DFT results

According to rev-vdW-DF2, P2Cl4 (P-1) has a lattice energy UL of 66.7 kJ/mol.